First-principles data

[LDA on rescaled PBEsol geometries] wolfram (Im-3m, #229), [01-1]-oriented step edge, as found on vicinal surfaces inclined toward (111), on the (211) face, unreconstructed, one layer high, from the vicinal (433) surface with terraces 6.4 Å wide (remark: such dipoles came out smaller than the few measured ones): step dipole moment per period (positive if it lowers the work function) = 0.170 D